Calculations on the etch step (*Si)SiCl3 + *Ge-Cl → *Si-*Ge + SiCl4(g), where the two that stay were already bonded before the step (SiCl4 leaving, with a neighbour's Cl; once the site has reacted with 2 Cl2) on Cl-covered Si0.5Ge0.5(100) surface (2×1, 1 Cl on each dimer atom) (before its 2.46 Å bond breaks, the reacting Si has bonded neighbors Cl at 2.05, 2.05, 2.06 Å and Si at 2.46 Å, simulation cell area 1.22 nm²) with RPBE//r2SCAN+rVV10 (remark: r2SCAN+rVV10 missed its lab check on desorption; includes the strain of a crowded layer; may include the relief of strain in an etched pit; one random arrangement of the alloy) yield a reaction energy to separated products of -3.08 eV.
Calculations on CH3CCH3(ads) → CH3CCH2(ads) + H(ads) on Al-terminated NiAl(100) with optB88-vdW//rev-vdW-DF2 (remark: not checked against measurements) yield a reaction energy at infinite separation of the adsorbed species of -0.32 eV.
With RPBE//rev-vdW-DF2, we obtain for the reaction tmm* → CH2CCH2* + CH2* on Hf/N-terminated HfN(100) (tmm: trimethylenemethane) (remark: not checked against measurements) a reaction energy at infinite separation of the adsorbed species of 1.35 eV.
Calculations on the formation of HCO* and OH* from HCOOH* on ruthenium (10-15) precovered with C2H5 at an areal density of 5.9 × 10¹⁴ cm⁻² (1.35 nm² surface supercell) with optB88-vdW//rev-vdW-DF2 (remark: not checked against measurements; the layer rearranges into a higher form than its reference, and a lower one may exist; the layer rearranges into a lower form than its reference; the layer has a lower arrangement that the search missed; the search may have missed a lower arrangement of the layer) yield a reaction energy at infinite separation of the adsorbed species of -0.77 eV.
With r2SCAN+rVV10//rev-vdW-DF2, we obtain for Ru(CH3CH(CH2)CH3)F4* → RuF4* + CH3CH(CH2)CH3* on the Al/Ru-terminated RuAl(110) surface (remark: this method puts whole depositions too far uphill; the energy of spin polarization is rev-vdW-DF2's; the slab's lower magnetic state isn't used) a reaction energy at infinite separation of the adsorbed species of -0.59 eV.
With optB88-vdW//rev-vdW-DF2, we obtain for the reaction Ti(CH3CH(CH3)O)2* → Ti(CH3CH(CH2)O)(CH3CH(CH3)O)* + H* on Si/Ti-terminated C54-TiSi2(131) (axes a < b < c) (remark: this method puts whole depositions too far uphill) a reaction energy at infinite separation of the adsorbed species of 0.33 eV.
Calculations on Rh(100): cyclo[C(O)CCH2CHCHCCHCH]* → cyclo[C(O)CCHCHCHCCHCH]* + H* with RPBE//rev-vdW-DF2 (remark: not checked against measurements) yield a reaction energy at infinite separation of the adsorbed species of 0.05 eV.
Calculations on hydrogen transfer from adsorbed CH2 to the Si-terminated HfSi(210) surface (b < c < a setting) to form adsorbed CH with rev-vdW-DF2 (remark: not checked against measurements) yield a reaction energy at infinite separation of the adsorbed species of 0.26 eV.
With optB88-vdW//rev-vdW-DF2, we obtain for the reaction CHC* → CH* + C* on Ir(111) precovered with 5.8 N per nm² (1.03 nm² cell) (remark: not checked against measurements; the layer rearranges into a higher form than its reference, and a lower one may exist) a reaction energy at infinite separation of the adsorbed species of 0.12 eV.
With rev-vdW-DF2, we obtain for the surface reaction Si(CH3)2* → SiCH3* + CH3* on θ-phase CuAl2(101) (Al/Cu termination) (remark: not checked against measurements) a reaction energy at infinite separation of the adsorbed species of 0.18 eV.
Calculations on the reaction Al(C2H5)(MeCp)* → Al(MeCp)* + C2H5* on Al-terminated D023-ZrAl3(110) with RPBE//rev-vdW-DF2 (remark: this method puts whole depositions too far uphill) yield a reaction energy at infinite separation of the adsorbed species of -0.37 eV.
With rev-vdW-DF2, we obtain for the dissociation of adsorbed CH3CH into adsorbed CH3C and H on Ni/Si-terminated NiSi(010) (b < a < c setting) (remark: not checked against measurements) a reaction energy at infinite separation of the adsorbed species of 0.23 eV.